{"compound": "Mg2PtPd3(010) surface", "space_group": "No. 65", "system": "6.1 Å film", "method": "DFT (r2SCAN)", "work function φ [eV]": 4.43}